| Formula | Symmetry | Method | Remark | Result |
|---|---|---|---|---|
| GdYH4 | P4/mmm | r2SCAN | - | K0 83 GPa |
| tetragonal Ce₂Pt₄RhSi₃ | P4/nmm, tetragonal | r2SCAN | the magnetic order is undecided | maximum local magnetic moment 0.90 μ_B; magnetization 0.01 T; absolute DOS spin polarization at EF 24 %; E(lowest non-FM order) − E(FM) 0.0 meV per magnetic atom |